* Mn4Se3Te, 2D sheet, ε = +1.5% along the shortest lattice translation, zero transverse strain: GGA-PBEsol mean distance to the nearest neighbour 2.363 Å, height between the outermost atoms 3.298 Å, shortest distance from Se to its first shell of neighbours 2.334 Å, longest distance from Se to its first shell of neighbours 2.370 Å
* CaZn2PSb (P2/m), on the lattice of CaZn2PAs: GGA-PBEsol mean distance to the nearest neighbour 2.506 Å, mean distance from the Sb site to its 2 nearest neighbours 2.552 Å
* monoclinic Mo2W2Se3Te5 (#6), sheared by +3.38% between the [100] and [010] axes: PBE+D3(BJ) mean distance to the nearest neighbour 2.650 Å, shortest distance from Mo to its first shell of neighbours 2.517 Å, longest distance from Mo to its first shell of neighbours 2.879 Å
* trigonal MgGe2SnTe5 (#156), uniaxially strained by -1.5% along [0001], zero transverse strain: rev-vdW-DF2 mean distance to the nearest neighbour 2.927 Å, shortest distance from Te to its first shell of neighbours 2.824 Å, longest distance from Te to its first shell of neighbours 3.226 Å